When CdInAlO4 (space group R3m) is calculated with PBE+D3, the hole effective mass mh* harmonically averaged over directions is 2.574 m0.